Computed values

Crystal & Symmetry & Method & Result \\
\hline
SrCaMg$_{2}$Sn$_{2}$ & No. 164 & r²SCAN & DOS at E$_{F}$ with SOC 0.13 per eV per atom \\
C20H18FeO & P21 & r2SCAN+rVV10 & average Bader volume of Fe 10.2 Å³; average Bader volume of H 6.3 Å³; average Bader volume of C 10.9 Å³; average Bader volume of O 13.0 Å³ \\
hexagonal BaVSe3 & P63/mmc & r²SCAN & number of electrons in occupied 5p states per Ba atom 6.0; band center ε_5p − E$_{F}$ of occupied Ba states -13.30 eV; number of electrons in occupied 3d states per V atom 3.7; band center ε_3d − E$_{F}$ of occupied V states -2.05 eV; number of electrons in occupied 4p states per Se atom 4.8; band center ε_4p − E$_{F}$ of occupied Se states -2.56 eV \\
FeNi$_{5}$Ir$_{2}$ & No. 55 & r²SCAN & magnitude of the Fe spin magnetic moment with spin-orbit coupling 3.15 Bohr magnetons; magnitude of the Ni spin magnetic moment with spin-orbit coupling 0.83 Bohr magnetons; magnitude of the Ir spin magnetic moment with spin-orbit coupling 0.61 Bohr magnetons; net spin magnetisation including spin-orbit coupling 8.19 μB per formula unit \\
TlIn$_{2}$GaCl$_{4}$ & No. 10 & r2SCAN+rVV10 & energy above the convex hull 150 meV per atom; cohesive energy 2.91 eV atom⁻¹; ρ 4.39 g/cm³; ΔH$_{f}$ (incl. SOC) -0.895 eV atom⁻¹ \\
Mg$_{3}$Rh$_{2}$Pt & No. 164 & r²SCAN & rhodium 4d density of states at the Fermi energy per eV per rhodium atom 0.58; platinum 5d density of states at the Fermi energy per eV per platinum atom 0.19 \\
V5MoSb2 & P-4m2 & r²SCAN & ρλ along the worst axis 20.5 ×10⁻¹⁶ Ω m² \\
Ba$_{2}$NiSi$_{3}$ & No. 69 & r²SCAN & mean interband ε″ (800–2500 nm) 24 \\